- SiC (silicon carbide) (P6₃mc), double Shockley stacking fault (6,2) on (0001), 4H polytype, Zhdanov numbers counted towards the Si face, under 2% compressive biaxial strain in the plane: LDA on r²SCAN geometries (remark: not checked against measurements) fault energy per unit area 39.4 mJ/m²